Ge dangling bond with two Ge and one O back bonds near the Ge(001)/Al2O3 interface, 0.3 Å into the Ge from interface 2, the lower (001) face of Ge against Al2O3, total charge 0, reaction: Ge-H + H2O → Ge-OH + H2 | r2SCAN + harmonic transition-state theory (remark: one path at one site in one model; only H's modes are counted; no tunnelling; not checked against measurements) | deuterium kinetic isotope effect (kH/kD) on the forward rate constant at 125 °C: 4.2 | deuterium kinetic isotope effect (kH/kD) on the forward rate constant at 400 °C: 2.5 | deuterium kinetic isotope effect (kH/kD) for the backward reaction at 125 °C: 2.3 | deuterium kinetic isotope effect (kH/kD) for the backward reaction at 400 °C: 2.1
a C dangling bond (backed by three Si) near the interface of SiO2 on the polar faces of 4H-SiC, 0.8 Å into the 4H-SiC from interface 2, the C face, (000-1), of 4H-SiC against SiO2, total charge 0, reaction: C-H + NH3 → C-NH2 + H2 | r2SCAN + harmonic transition-state theory (remark: one path at one site in one model; only H's modes are counted, with one too many at the saddle; no tunnelling; not checked against measurements) | deuterium kinetic isotope effect (kH/kD) on the forward rate constant at 125 °C: 2.2 | deuterium kinetic isotope effect (kH/kD) on the forward rate constant at 400 °C: 1.5 | deuterium kinetic isotope effect (kH/kD) for the backward reaction at 125 °C: 0.5 | deuterium kinetic isotope effect (kH/kD) for the backward reaction at 400 °C: 0.8